Computed values

compound & symmetry & system & theory & remark & result \\
\hline
AgIn & - & (100)-oriented film, ~13 Å thick, indexed on the ordered crystal's axes, outermost In replaced by Bi & LDA & - & workfunction 4.4 eV \\
CaSr$_{5}$ & Pmmn & titanium substituting for calcium (TiCa), site fraction 1/4 & PBEsol & doubtful & net spin magnetisation per cell 8.014 μB \\
RbNaTlBi & R3m & (11-20) surface, 5.3 Å film & HSE06 & - & electron affinity 1.7 eV \\
Pd$_{6}$ScSn$_{2}$ & P$\bar{6}$2m & (10$\bar{1}$0) slab, slab thickness = 19.4 Å & HSE06 & - & calculated band-gap energy 0.0 eV \\
AsGaInN & Cm & neutral gallium-on-indium antisite defect (GaIn) (next to 1 As and 3 N), 32-atom simulation cell & PBEsol & - & density of states within about 0.4 eV of the Fermi energy 0.155 states/eV per atom \\
Hg$_{4}$Mg$_{6}$S$_{2}$Se$_{7}$Te & Pm & - & r²SCAN & - & calculated density 5.137 g cm⁻³; avg. NN distance r$_{NN}$ 2.570 Å; length of lattice vector a 7.381 Å; cell length b 4.274 Å; c lattice constant 17.52 Å; β (conventional cell) 97.99 deg \\
C$_{4}$SiTaTi$_{2}$ & P3m1 & - & r²SCAN+rVV10 & - & density of states within about 0.4 eV of the Fermi energy 0.227 states/eV per atom \\
In$_{2}$MnZr$_{6}$ & P$\bar{6}$2m & neutral indium-on-zirconium antisite defect (InZr) (14-fold site), 27-atom simulation cell & HSE12s & - & density of states within about 0.4 eV of the Fermi energy 0.840 states/eV per atom \\
Ca$_{2}$Rh & Fm$\bar{3}$m & lead substituting for rhodium (PbRh), site fraction 1/16 & r²SCAN & - & energy of substitution -1.5 eV \\
Rh3Sn4 & - & (100) film, about 12 Å thick, with Cu for the outermost Rh & rVV10 & - & density of states within about 0.2 eV of the Fermi energy 0.607 states/eV per atom \\
CaVCrB6 & Imm2 & - & HSE06 & - & formation energy from the elements -0.4 eV/atom \\
Sc$_{4}$Zn & I4/mmm & (101) slab, slab thickness = 9.6 Å & GAM & doubtful: it includes the strain energy of another functional's geometry & surface energy per unit area 1.7 J/m² \\
Ag$_{3}$Al$_{5}$ & P2/m & neutral vacant aluminum site (VAl) (next to 4 Ag and 8 Al), silver-rich, 32 atoms/cell & r²SCAN & - & formation energy 0.7 eV \\
Ba4RhO & P2/m & neutral Rh interstitial, 24-atom cell & HSE06 & - & density of states within about 0.4 eV of the Fermi energy 0.489 states/eV per atom \\
Ge$_{6}$Mo$_{5}$W$_{5}$ & P1 & neutral vacant germanium site (VGe) (next to 5 Mo and 5 W), 32-atom simulation cell & r²SCAN+SOC & - & density of states within about 0.4 eV of the Fermi energy 0.559 states/eV per atom \\
PdSiZr & Pnma & tantalum substituting for zirconium (TaZr), site fraction 1/8 & r²SCAN & - & length of lattice vector a 6.593 Å; cell length b 3.888 Å; c lattice constant 7.583 Å; average distance from the impurity site to the 15 nearest atoms 3.028 Å; per-atom volume change ΔV/V$_{0}$ -1.289 % \\
GeSeTe$_{3}$Zr & Cmc2$_{1}$ & two-dimensional (2D) nanosheet, 2 monolayers & HISS+SOC & - & electron affinity 3.8 eV \\
OS$_{5}$W$_{2}$ & I4/mmm & - & SOGGA & - & VRH shear modulus G 44.70 GPa; Young's modulus (Voigt–Reuss–Hill average) 119.2 GPa; Γ-point frequency of the computational cell's topmost phonon branch 656.3 cm^-1; polycrystalline Poisson's ratio ν (Hill average) 0.334; longitudinal sound velocity v$_{l}$ (polycrystalline) 5.978 km/s; shear sound speed (polycrystalline) 2.984 km/s \\
NiSn$_{4}$ & P4/nbm & aluminum substituting for tin (AlSn), 3.12% Al doping & HISS & doubtful & density of states within about 0.4 eV of the Fermi energy 0.336 states/eV per atom \\
As$_{2}$F$_{12}$Mn & P$\bar{1}$ & two-dimensional (2D) nanosheet, 2 monolayers & rVV10 & - & valence band maximum below the vacuum level 8.0 eV \\
θ-Al$_{2}$Cu & I4/mcm & cadmium substituting for copper (CdCu), 25% Cd doping & r²SCAN+D3(BJ) & - & density of states within about 0.4 eV of the Fermi energy 0.290 states/eV per atom \\
B$_{2}$Mo$_{5}$P & I4/mcm & tantalum substituting for molybdenum (TaMo) (site 3 of 3), 10% Ta doping & HSE06 & - & density of states within about 0.4 eV of the Fermi energy 0.488 states/eV per atom \\
Ba$_{2}$O$_{4}$Si & P2$_{1}$/m & (010) slab, slab thickness = 14.2 Å & r²SCAN+D4 & - & surface energy per unit area 0.7 J/m² \\
BiCoLa$_{4}$Sn & P2$_{1}$/m & - & r²SCAN+rVV10 & - & density of states within about 0.4 eV of the Fermi energy 0.547 states/eV per atom \\
inverse spinel Fe$_{2}$NiO$_{4}$ & Imma & gold substituting for nickel (AuNi), site fraction 1/4 & PBEsol & doubtful: two programs disagree under PBEsol & energy of substitution 4.1 eV \\
NiO2F & C2221 & (110) surface, 4.0 Å film & PBEsol & - & avg. NN distance r$_{NN}$ 1.583 Å; film thickness t from the outermost nuclear positions 3.081 Å; min. internuclear distance 1.343 Å \\
Mg$_{2}$O$_{4}$Si & P$\bar{3}$m1 & iron substituting for silicon (FeSi), site fraction 1/6 & MS2 & doubtful: it includes the strain energy of another functional's geometry & energy of substitution 6.2 eV \\
SSe$_{7}$Ta$_{4}$ & Cm & - & HSE06+D3(BJ) & - & density of states within about 0.4 eV of the Fermi energy 0.382 states/eV per atom; formation energy referenced to the R$\bar{3}$m phases of TaS$_{2}$ and TaSe$_{2}$ 0.959 meV/atom \\
Pd2NiAu & R-3m & (10-10) surface, 6.4 Å film & PBEsol & - & net magnetic moment μ 0.3 Bohr magnetons per atom \\
Y3Au2Al3 & P31m & - & PBEsol & - & density of states within about 0.4 eV of the Fermi energy 0.627 states/eV per atom \\
CuPbSe$_{3}$Yb & Cmcm & neutral lead-on-ytterbium antisite defect (PbYb), 36-atom simulation cell & HSE06 & - & density of states within about 0.4 eV of the Fermi energy 0.551 states/eV per atom \\
MgSc2Pt2 & P4/mbm & - & r²SCAN & - & cell volume per atom 19 A^3/atom \\